| Formula | Space group | Functional | Result |
|---|---|---|---|
| Ni₅Cu₂SiB₂ | P4/mbm, no. 127 | r²SCAN | absorption cross section per unit volume of a small sphere in water from 400 to 700 nm 22 μm²/μm³; absorption cross section per unit volume of a small sphere in water from 700 to 1350 nm 4.4 μm²/μm³ |
| sodium yttrium thorium telluride Na₃Y₃ThTe₈ | R3̄m, no. 166 | r2SCAN+rVV10 | average net Bader charge per Na atom 0.86 e; average net Bader charge per Y atom 1.87 e; average net Bader charge per Th atom 2.06 e; average net Bader charge per Te atom -1.28 e |
| europium hydride Eu₂H₅ | I4₁/amd, no. 141 | r²SCAN | on-site magnetic moment m_Eu 6.36 μB |
| europium cadmium antimonide EuCd₂Sb₂ | P3̄m1, no. 164 | r2SCAN+rVV10 | imaginary dielectric function ε_2 (interband only) at 0.5 eV 5.5; imaginary dielectric function ε_2 (interband only) at 0.75 eV 6.7; imaginary dielectric function ε_2 (interband only) at 1 eV 6.7; imaginary dielectric function ε_2 (interband only) at 1.25 eV 6.4; imaginary dielectric function ε_2 (interband only) at 1.5 eV 5.0; imaginary dielectric function ε_2 (interband only) at 2 eV 7.2 |